r2SCAN+rVV10 predicts that Nb6NiPt in Pm-3 has an average volume per atom of 16.7 Å³ per atom.
HSE06+D3 gives C4Cl4S3 in P-1 a d_max from Cl to its first coordination shell of 2.034 Å.
WC predicts that InB2P2Sb in P3m1 has an electronic density of states near the Fermi level (within about 0.2 eV) of 0.126 states/eV per atom.
vdW-DF-C09 gives MoO3-II in P21/m (+3% shear strain between [100] and [010]) (remark: doubtful) an electron effective mass of 0.94 m_e.
LDA predicts that nickel(III) sulfide (Ni2S3) in R-3 has an electronic density of states near the Fermi level (within about 0.2 eV) of 0.642 states/eV per atom.
B3LYP predicts that Mg3Hg5S7Se in P3m1 has a computed lowest direct bandgap of 0.902 eV.
LDA predicts that ZrTa2SnSe8 in P2/m (uniaxial strain ε = -2% along [010]) has a computed electronic band gap of 0.00 eV.
CAM-B3LYP predicts that C3H9ClSi in P21/m has a computed lowest direct bandgap of 10.22 eV.
HSE06 gives Ag3AuHg2O8 in P-1 (-2% uniaxial strain along [100]) a d_max from Hg to its first coordination shell of 2.606 Å and a mean transverse strain ε_trans of 0.717 %.
AM05 predicts that NbCo2Ag in P4/mmm (P4/mmm order with 33% unlike pairs) has an electronic density of states near the Fermi level (within about 0.4 eV) of 0.741 states/eV per atom.
SevenNet-l3i5 (machine-learned potential) gives Na3Mg4Y in P4/mmm a modulus of rigidity (Hill average) of 6.53 GPa, an isotropic Young's modulus in the Voigt–Reuss–Hill (VRH) scheme of 17.58 GPa, an elastic stiffness constant C11 of 28.74 GPa, an elastic stiffness constant C12 of 12.06 GPa, an elastic stiffness constant C13 of 15.15 GPa and an elastic stiffness constant C33 of 29.60 GPa.
MS1 predicts that BaSrNi6 in R-3m (at p = 2 GPa) has an electronic density of states near the Fermi level (within about 0.2 eV) of 0.799 states/eV per atom.